DFT results

With DFT-r2SCAN, we obtain for GaAlP2 (P-4m2) an atomic volume of 20.4 Å^3/atom.

Calculations on PtB (I4_1/amd) (using the NiB cell parameters) with r²SCAN-L yield a density of states N(E) averaged over approximately EF ± 0.2 eV of 0.289 states/eV per atom.

Calculations on Au5Ge (C2/m) with HISS (remark: doubtful: it relaxed to a cell whose proportions differ from the given one's by over 8%) yield an atomic volume of 17.5 Å^3/atom.

Calculations on ZnAg (R-3m) (using the AuAg cell parameters) with DFT-HSE06 yield a density of states N(E) averaged over approximately EF ± 0.2 eV of 0.252 states/eV per atom and an average vF of 13.59 10⁵ m/s.

With DFT-HSE06, we obtain for MnAu5 (P-62m) (P = 6 GPa) (remark: without LO-TO splitting) a highest-frequency Γ mode without LO–TO splitting of 180 cm^-1.

With rVV10, we obtain for TaV3S4Se4 (P3m1) a magnetization M of 0.24 μB per atom.

With rVV10, we obtain for SnF3 (C2/m) (remark: without LO-TO splitting) a highest-frequency Γ mode without LO–TO splitting of 485 cm^-1.

Calculations on CoRh (Amm2) (on the lattice of FeCo) with DFT-PBEsol (remark: doubtful) yield a density of states N(E) averaged over approximately EF ± 0.2 eV of 1.511 states/eV per atom and a maximum local spin moment of 0.730 Bohr magnetons.